Computed values

HSE06-D3(BJ)//r2SCAN+rVV10 gives tetrakis(dimethylamido)hafnium adsorbed on a full inhibitor layer of (3-aminopropyl)triethoxysilane (bound by APTES + H* → SiC7H18NO2* + C2H6O; 1.7 per nm²), less one molecule per cell, on amorphous HfO$_{2}$ with 6.7 OH/nm² (lateral cell area: 1.19 nm²) (remark: not checked against measurements; one patch of a glass that a learned potential made; the reference layer relaxed to a lower form) a molecular adsorption energy (negative if bound) of -1.51 eV.